anatase TiO2 supercell of 16 formula units containing 1 substitutional Be (Ti site) and 1 interstitial Be, space group P1, fully optimized lattice, most stable atomic arrangement found, axes referred to ideal anatase with a ≤ b by DFT-LDA (remark: not checked against measurements; includes local shifts around the defects) → average Ti polar off-centering along a 0.043 angstrom, mean polar displacement Δ_Ti along b 0.004 angstrom, mean Ti polar displacement ⟨u_c⟩ 0.021 angstrom
perovskite BaTiO3 with 6 Hf for Ti in 8 formula units, one quasi-random cell, stress-free, space group P4mm, pseudocubic axes a ≤ b ≤ c by DFT (PBEsol) (remark: not checked against measurements; its symmetry isn't settled; includes local shifts around the defects) → average Ti polar off-centering along a 0.000 angstrom, mean polar displacement Δ_Ti along b 0.000 angstrom, mean Ti polar displacement ⟨u_c⟩ 0.166 angstrom
anatase TiO2 with 1 Sc for Ti and 1 interstitial Li in 8 formula units, lowest arrangement found, stress-free, space group P1, the ideal anatase cell's axes a ≤ b by r2SCAN+rVV10 (remark: not checked against measurements; functionals give different space groups; includes local shifts around the defects) → average Ti polar off-centering along a 0.010 angstrom, mean polar displacement Δ_Ti along b 0.003 angstrom, mean Ti polar displacement ⟨u_c⟩ 0.003 angstrom
anatase-type TiO2 containing 1 oxygen vacancy and 2 Ti-site Lu for every 16 formula units, space group P1, fully optimized lattice, most stable atomic arrangement found, axes referred to ideal anatase with a ≤ b by r2SCAN+rVV10 (remark: not checked against measurements; functionals disagree on whether it's polar; includes local shifts around the defects) → average Ti polar off-centering along a 0.003 angstrom, mean polar displacement Δ_Ti along b 0.010 angstrom, mean Ti polar displacement ⟨u_c⟩ 0.005 angstrom
perovskite-type CaTiO3 in which tin replaces 4 of the titanium atoms in 8 formula units, single quasirandom supercell with P1 symmetry at zero stress, pseudocubic axes a, b, c from shortest to longest by DFT (PBEsol) (remark: not checked against measurements; includes local shifts around the defects) → average Ti polar off-centering along a 0.027 angstrom, mean polar displacement Δ_Ti along b 0.057 angstrom, mean Ti polar displacement ⟨u_c⟩ 0.054 angstrom
rutile TiO2 codoped with 1 Er_Ti and 1 F_O per 8 f.u., lowest-energy config. found, stress = 0, SG Cm, ideal rutile axes, a ≤ b by r2SCAN+rVV10 (remark: not checked against measurements; undoped rutile TiO2 comes out much too soft; includes local shifts around the defects) → average Ti polar off-centering along a 0.003 angstrom, mean polar displacement Δ_Ti along b 0.003 angstrom, mean Ti polar displacement ⟨u_c⟩ 0.004 angstrom
CaTiO3 (perovskite, 8 f.u. cell, 1 Ga in place of Ti, 1 F in place of O), minimum-energy configuration among those sampled, fully optimized, P1 symmetry, a ≤ b ≤ c in pseudocubic notation by DFT (PBEsol) (remark: not checked against measurements; functionals disagree on how polar it is; includes local shifts around the defects) → average Ti polar off-centering along a 0.011 angstrom, mean polar displacement Δ_Ti along b 0.013 angstrom, mean Ti polar displacement ⟨u_c⟩ 0.065 angstrom
beryllium- and tungsten-doped TiO2 anatase (1 Be and 1 W in place of titanium in 8 formula units), space group P1, fully optimized lattice, most stable atomic arrangement found, axes referred to ideal anatase with a ≤ b by r2SCAN+rVV10 (remark: not checked against measurements; includes local shifts around the defects) → average Ti polar off-centering along a 0.007 angstrom, mean polar displacement Δ_Ti along b 0.026 angstrom, mean Ti polar displacement ⟨u_c⟩ 0.031 angstrom